We ran DD-r²SCAN on ruthenium on the indium site ($\mathrm{Ru_{In}}$) in bixbyite indium oxide (In sublattice position coordinated by 6 O atoms, mean separation 2.18 Å, total spin magnetization 2 μB (charge state +1), 1 μB (charge state 0)) and found that its trap level E$_t$ − E$_v$ (+1/0) is 2.94 eV and its trap depth E$_c$ − E$_t$ (+1/0) is 0.58 eV.